1. Ca2MnGaO5 (calcium manganese gallium oxide) (#62): r2SCAN+U total magnetic moment per atom 0.44 μB/atom
2. K3AsBr6 (#14): r2SCAN+rVV10 shifted to the HSE06 gap refractive index at 589 nm nearly normal to the bc plane 2.06, refractive index at 589 nm at 5° to the c axis 2.06, real part of the refractive index for E ∥ b at 589 nm 2.08
3. Co2Sb3Te (Pm): DFT (r2SCAN) absorption cross section per particle volume (C_abs/V) for a small sphere immersed in water, 400 to 700 nm 7.7 μm²/μm³, absorption cross section per particle volume (C_abs/V) for a small sphere immersed in water, 700 to 1350 nm 2.9 μm²/μm³
4. V4Al5 (I4/mmm): DFT (r2SCAN) V 3d PDOS per atom integrated over occupied states 4.0, occupied V 3d band center relative to the Fermi level -1.91 eV, Al 3p PDOS per atom integrated over occupied states 2.3, occupied Al 3p band center relative to the Fermi level -4.14 eV
5. intermetallic Ti4Co3Ir (#166): DFT (r2SCAN) real dielectric function ε1(633 nm) 14, imaginary dielectric function ε2(633 nm) 18
6. FeSbO2Br (#4): hybrid DFT (HSE06) calculated minimum direct band gap 3.32 eV, calculated band-gap energy (incl. SOC) 3.14 eV
7. intermetallic Ba7IrAu3 (#8): DFT (r2SCAN) single-crystal elastic constant C44 4.0 GPa, single-crystal elastic constant C55 10.7 GPa, single-crystal elastic constant C66 7.8 GPa, single-crystal elastic constant C15 2.1 GPa, single-crystal elastic constant C25 -0.7 GPa, single-crystal elastic constant C35 4.4 GPa
8. intermetallic YCoAl4 (#51): DFT (r2SCAN) Y 4d PDOS per atom integrated over occupied states 2.3, occupied Y 4d band center relative to the Fermi level -2.77 eV, Co 3d PDOS per atom integrated over occupied states 8.1, occupied Co 3d band center relative to the Fermi level -2.28 eV, Al 3p PDOS per atom integrated over occupied states 2.2, occupied Al 3p band center relative to the Fermi level -3.92 eV